{"formula": "gas-phase dissociative ionization e⁻ + RhMe(CO)2 → RhMe(CO)⁺ + CO + 2 e⁻", "xc": "B2GP-PLYP-D3(BJ)//ωB97X-D3(BJ)", "remark": "not checked against measurements", "thermochemical threshold E_th(0 K) [eV]": 9.58}
{"formula": "dissociative electron ionisation of an isolated PO2Cl molecule into PO2⁺, atomic chlorine and 2 outgoing electrons", "xc": "B2GP-PLYP-D3(BJ)//ωB97X-D3(BJ)", "remark": "not checked against measurements", "thermochemical threshold E_th(0 K) [eV]": 14.10}
{"formula": "dissociative electron ionisation of an isolated IrI4 molecule into IrI3⁺, atomic iodine and 2 outgoing electrons", "xc": "PBE0-D3(BJ)//ωB97X-D3(BJ)", "remark": "not checked against measurements; includes a large, rough spin-orbit shift; a ground state's spin is unsure", "thermochemical threshold E_th(0 K) [eV]": 10.03}
{"formula": "the gas-phase ion-pair formation e⁻ + C2F5CN → CF2CF2CN⁺ + F⁻ + e⁻", "case": "parent molecule: pentafluoropropionitrile", "xc": "PBE0-D3(BJ)//ωB97X-D3(BJ)", "remark": "not checked against measurements", "thermochemical threshold E_th(0 K) [eV]": 11.38}
{"formula": "gas-phase dissociative ionization e⁻ + BEt2Cl → BEtCl⁺ + C2H5 + 2 e⁻", "xc": "B2GP-PLYP-D3(BJ)//ωB97X-D3(BJ)", "remark": "not checked against measurements", "thermochemical threshold E_th(0 K) [eV]": 10.77}
{"formula": "dissociative ionization of gaseous SnCl3(OH) to SnCl3⁺ + OH + 2e⁻ by electron impact", "xc": "r2SCAN-D4//ωB97X-D3(BJ)", "remark": "not checked against measurements", "thermochemical threshold E_th(0 K) [eV]": 12.21}
{"formula": "the gas-phase ion-pair formation e⁻ + ZrO(OH) → Zr(OH)⁺ + O⁻ + e⁻", "xc": "ωB97M-V//ωB97X-D3(BJ)", "remark": "not checked against measurements", "thermochemical threshold E_th(0 K) [eV]": 12.26}
{"formula": "the gas-phase dissociative electron attachment e⁻ + RuH2F2 → RuH2F⁻ + F", "xc": "ωB97M-V//ωB97X-D3(BJ)", "remark": "not checked against measurements", "thermochemical threshold E_th(0 K) [eV]": 2.65}
{"formula": "dissociative electron attachment to gas-phase HNSi yielding SiN⁻ + H", "case": "parent molecule: iminosilylene", "xc": "PBE0-D3(BJ)//ωB97X-D3(BJ)", "remark": "not checked against measurements", "thermochemical threshold E_th(0 K) [eV]": 2.56}
{"formula": "gas-phase ion-pair formation e⁻ + SeH(vinyl) → SeH⁻ + C2H3⁺ + e⁻", "xc": "CCSD(T)//ωB97X-D3(BJ)", "remark": "not checked against measurements", "thermochemical threshold E_th(0 K) [eV]": 9.57}
{"formula": "gas-phase dissociative ionization e⁻ + P(iPr)Cl2 → P(iPr)Cl + Cl⁺ + 2 e⁻", "xc": "B2GP-PLYP-D3(BJ)//ωB97X-D3(BJ)", "remark": "not checked against measurements", "thermochemical threshold E_th(0 K) [eV]": 16.28}
{"formula": "the gas-phase dissociative ionization e⁻ + CH2FO → CH2F + O⁺ + 2 e⁻", "case": "parent molecule: fluoromethoxy radical", "xc": "B2GP-PLYP-D3(BJ)//ωB97X-D3(BJ)", "remark": "not checked against measurements", "thermochemical threshold E_th(0 K) [eV]": 17.87}
{"formula": "gas-phase DEA channel TiF4(PH3) + e⁻ → TiF4⁻ + PH3", "xc": "PBE0-D3(BJ)//ωB97X-D3(BJ)", "remark": "not checked against measurements", "thermochemical threshold E_th(0 K) [eV]": -1.35}
{"formula": "the gas-phase dissociative ionization e⁻ + Ru(allyl)Cl(CO)3 → RuCl(CO)3⁺ + allyl + 2 e⁻", "xc": "PBE0-D3(BJ)//ωB97X-D3(BJ)", "remark": "not checked against measurements", "thermochemical threshold E_th(0 K) [eV]": 10.51}
{"formula": "gas-phase reaction e + TiF → F⁺ + Ti + 2e", "xc": "PBE0-D3(BJ)//ωB97X-D3(BJ)", "remark": "not checked against measurements; a ground state's spin is unsure", "thermochemical threshold E_th(0 K) [eV]": 23.48}
{"formula": "gas-phase dissociative electron attachment e⁻ + BF3(NCMe) → BF2(NCMe)⁻ + F", "case": "NCMe: acetonitrile", "xc": "B2GP-PLYP-D3(BJ)//ωB97X-D3(BJ)", "remark": "not checked against measurements", "thermochemical threshold E_th(0 K) [eV]": 4.92}
{"formula": "the gas-phase dissociative ionization e⁻ + MeCN → CMe⁺ + N + 2 e⁻", "case": "parent molecule: acetonitrile", "xc": "PBE0-D3(BJ)//ωB97X-D3(BJ)", "thermochemical threshold E_th(0 K) [eV]": 17.76}
{"formula": "gas-phase dissociative ionization e⁻ + SnH2(NHMe2) → SnH2 + HNMe2⁺ + 2 e⁻", "xc": "r2SCAN-D4//ωB97X-D3(BJ)", "remark": "not checked against measurements", "thermochemical threshold E_th(0 K) [eV]": 9.06}
{"formula": "electron-induced heterolytic cleavage C2F5CH=CH2 → CF3CFCHCH2⁺ + F⁻ in the gas phase", "case": "parent molecule: 3,3,4,4,4-pentafluoro-1-butene", "xc": "PBE0-D3(BJ)//ωB97X-D3(BJ)", "remark": "not checked against measurements", "thermochemical threshold E_th(0 K) [eV]": 9.51}
{"formula": "electron-impact ion-pair formation from gas-phase AsO2F giving AsOF⁺ and O⁻", "xc": "CCSD(T)//ωB97X-D3(BJ)", "remark": "not checked against measurements", "thermochemical threshold E_th(0 K) [eV]": 12.80}
{"formula": "gas-phase dissociative ionization e⁻ + ZnEt2(OH2) → ZnEt2 + H2O⁺ + 2 e⁻", "xc": "r2SCAN-D4//ωB97X-D3(BJ)", "remark": "not checked against measurements", "thermochemical threshold E_th(0 K) [eV]": 12.60}
{"formula": "the gas-phase dissociative ionization e⁻ + WOF4(AsH3) → WOF3(AsH3)⁺ + F + 2 e⁻", "xc": "r2SCAN-D4//ωB97X-D3(BJ)", "remark": "not checked against measurements", "thermochemical threshold E_th(0 K) [eV]": 12.70}
{"formula": "gas-phase dissociative ionization e⁻ + PhEt → CH2Ph + CH3⁺ + 2 e⁻", "case": "parent molecule: ethylbenzene", "xc": "CCSD(T)//ωB97X-D3(BJ)", "thermochemical threshold E_th(0 K) [eV]": 13.12}
{"formula": "the gas-phase dissociative electron attachment e⁻ + Mo(NtBu)H → Mo(NtBu) + H⁻", "xc": "r2SCAN-D4//ωB97X-D3(BJ)", "remark": "not checked against measurements; a ground state's spin is unsure", "thermochemical threshold E_th(0 K) [eV]": 2.69}